DFT results

HISS predicts that a Si dangling bond (backed by two Si and one O) near the interface of HfSiO4 on Si(001) (0.7 Å into the Si from interface 1, the upper (001) face of Si against HfSiO4, total charge 0, reaction: Si• + H2O → Si-OH + H) (remark: one path at one site in one model; the released atom ends up bonded, not free; more than one step, with one saddle converged; not checked against measurements) has an energy at the top of the minimum-energy path relative to the unreacted neutral dangling bond and isolated H2O of 0.57 eV. r²SCAN+rVV10 predicts that the etch reaction ScF3(s) + 3 Hdmae(g) → Sc(dmae)3(g) + 3 HF(g) (dmae = 2-dimethylaminoethoxide) of bulk ScF3 crystal (Pm-3m) has an overall energy of reaction per atom etched of 3.63 eV. rev-vdW-DF2 gives Zr(CH3CH(CH2)CH3)CpCl2 adsorbed on Al-terminated D023-ZrAl3(110) (remark: this method missed its lab check) a formation energy w.r.t. Zr(s) + CH4(g) + HCl(g) + H2(g) of 2.89 eV. HSE06 on r²SCAN geometries predicts that an In atom (bonded to 6 O; 3.94 Å from the defect) at interstitial H (charge -1; as a hydroxyl; nearest metals In at 2.3 Å, In at 2.4 Å, In at 2.7 Å, In at 2.9 Å and In at 2.9 Å) in amorphous In-Ga-O with In:Ga = 3:1 (remark: such values missed their lab check, which had only other elements; a learned potential made the glass; metals trap two of the electrons, and in HSE06 such forms are almost never as stable as charge +1) has a ¹¹⁵In NQCC (C_Q) of -307 MHz. r²SCAN+rVV10 gives a 5-atom nickel nucleus on the clean TaC(100) surface (unreacted with the surface) (remark: this method missed its lab check) a relative energy of the upright or heaped isomer with respect to the flat-lying isomer of 0.11 eV. r²SCAN+rVV10 predicts that a surface Si atom (bonded to 2 Si and 3 Ti, and to C of the adsorbate; 0.1 Å below the adsorbate-free surface's top heavy atom) beside intact adsorbed CH2 on bare C54-TiSi2(001) (coverage 0.64 per nm²) (remark: the thin slab distorts; the surface is metastable, as it has a lower form) has an interatomic distance between bonded Si atoms of 2.49 angstrom, a shortest Si–Ti bond of 2.58 angstrom, a maximum Si–Ti bond length of 2.68 angstrom and a length of the Si-C bond to the adsorbed species of 1.95 angstrom. r2SCAN gives the Ca(Hf)–H(i) pair in monoclinic hafnium oxide (P21/c) (total spin moment of 1 μB in the 0 charge state and 0 μB in the -1 charge state) (remark: one charge is never the lowest (negative U); from an extrapolated curve; such values missed their lab check) a Franck–Condon shift d_FC in charge state 0, from the geometry of charge state -1 of 0.77 eV and a Huang–Rhys factor in charge state 0, starting from the geometry of charge state -1 of 30. TASK predicts that interstitial C near the SiO2 interfaces with the +c and −c polar faces of 4H-SiC (interface model 3) (a-SiO2/4H-SiC(000-1) C-face, interface 2, 5.0 Å into the a-SiO2, q = +2: 1 O + 1 Si neighbours, q = -2: 1 O + 2 Si neighbours) (remark: one site in one model; one charge is only metastable; includes a wider rearrangement of the stack; not converged with the cell's size; the same calculation in HSE06 missed its lab check) has a (+2/0) charge transition level above the VBM of 4H-SiC of -0.03 eV. r²SCAN+rVV10 gives the etch step *NH2 + *NH → *N + NH3(g) (NH3 forming from NH2 and a neighbouring NH; once the site has reacted with 3 HCl) on (100)-oriented TiN with a clean surface (1.16 nm² surface cell) (remark: not checked against measurements; a higher saddle may lie on the way; the initial surface may have a lower form; the reference surface relaxed to a lower form; the saddle covers only a later part of the step) a ΔE‡ of 0.42 eV. TASK on r²SCAN geometries gives P-doped InGaZnO4 (R3m, 11.1% of Ga sites substituted, 1.4×10²¹ cm⁻³) (Ga and Zn ordered into separate layers, periodic C_1h impurity centers in the neutral charge state, lattice vectors from r2SCAN before doping, SOC off) (remark: not checked against measurements; another form is close in energy, and other methods may prefer it) a Fermi level relative to the conduction band minimum in the rigid-band model of the undoped host with the same number of electrons of 1.793 eV and a Fermi-level DOS of the undoped crystal in the rigid-band approximation (RBA) at the same electron density n of 3.1e+21 per eV per cm³. LAK on r²SCAN geometries predicts that an O atom (bonded to 2 Ga; to 2 Ga and 1 Zn without the defect; 3.49 Å from the defect) at interstitial H (charge -1; as H on metal; nearest metals Ga at 1.7 Å, Zn at 1.7 Å, Ga at 2.5 Å, In at 3.5 Å and In at 3.6 Å) in amorphous phase of In-Ga-Zn-O with 2:3:1 cation stoichiometry (remark: such values missed their lab check; a learned potential made the glass; usually not the lowest form at this charge; includes a lasting rearrangement of the glass) has a ¹⁷O quadrupolar coupling constant C_Q of -5.89 MHz. ωB97M-V/C-PCM//B3LYP-D4 predicts that Si-N bond breaking by H2O (aqueous, Si3N4 cluster model SiF3-N(SiH3)2) (without additional explicit water molecules, etchant 1 mol L⁻¹, associative route) (remark: this method missed its lab check) has a relative Gibbs energy of the post-reaction complex (25 °C, separated reactants as zero) of -12.8 kJ mol⁻¹. rev-vdW-DF2 predicts that the band of the symmetric N-C stretch of CH3 bonded to N (one mode per cell) at the reacting site before the step NMe2* → NMe* + CH3* (earlier: NMe2 is adsorbed alone) on clean Mo(110) (cell area 1.1 nm²) has an average interatomic distance in the bonds that stretch of 1.474 angstrom. HSE06 gives the La(Zr)–N(O) pair in monoclinic zirconia (charge -1, spin 1/2, on the O site with 4 Zr at a mean 2.21 Å, about C1 symmetry, nucleus: O with 4 Zr at 2.12 to 2.36 Å, 2.6 Å from the atom with the most spin) (remark: this charge is never the stable one) a principal component of A(¹⁷O) with the smallest absolute value of -8.71 MHz, a ¹⁷O A-tensor eigenvalue of intermediate magnitude of -8.82 MHz, a ¹⁷O principal hyperfine coupling constant (largest in magnitude) of -25.6 MHz and a core-polarization contribution to the ¹⁷O isotropic hyperfine coupling constant of 4.33 MHz. r2SCAN predicts that the Ca(Ga)–Fe(Ga) pair in wurtzite gallium nitride (lowest-energy configuration for each charge state) (remark: not checked against measurements) has a relaxation volume of the defect with charge 0 of 10.1 Å³, a dE_f/dε for biaxial strain in the (001) plane, tension positive, q = 0 of -236 meV/%, a lowest slope of formation energy vs. tensile strain among defect orientations, uniaxial stress along [100], charge 0 of -89 meV/% and a strain sensitivity of the defect formation energy under [100] uniaxial tensile stress, signed maximum over orientations (q = 0) of -75 meV/%. ωB97X-D3(BJ) gives the reactant complex of the gas-phase protolysis NbH3Cp2 + HI → NbH3CpI + CpH (singlet) an entropy change from the isolated reactants at 298 K and 1 bar of -134.2 J/(mol K) and a net Hirshfeld charge on the first reactant moiety of 0.07 e.